Computed values

free-standing fluorite-type CeO2 (Fm-3m) nanosheet with (111) faces and 6 cation layers, p(1×2), clean surfaces, 2 Gd on Ce sites plus 1 O vacancy per 102 Å², dopants one cation layer below the surface by LDA on r2SCAN+rVV10 geometries (remark: not checked against measurements) => solution energy (taking up bixbyite Gd2O3 and giving off fluorite CeO2) 0.137 eV per Gd, change in vacuum-level offset upon doping (face nearer the dopants minus far face) -0.38 eV
slab model of the monoclinic ZrO2 (001) surface (P21/c, free-standing, 6 cation layers), p(2×1), clean surfaces, 2 Gd on Zr sites plus 1 O vacancy per 54 Å², dopants one cation layer below the surface by one-shot HSE06 on r2SCAN+rVV10 orbitals and geometries (remark: not checked against measurements; includes a lasting rearrangement of the host) => E_sol (from bixbyite Gd2O3, releasing m-ZrO2) -0.153 eV per Gd